DFT results

compound, symmetry, functional, formation energy [eV/atom]
Mn6GeSi, P4/mmm, r2SCAN, -0.22